Calculated properties

Within r2SCAN, the (100) surface of Cd2STe (Pmn21) (10.9 Å film) is found to have an E_surf of 0.31 J/m2.
Within HSE06, the SnAg₂BaS₂Se₂ (100) surface (C2) (12.3 Å film) is found to have a calculated min. direct gap of 1.702 eV.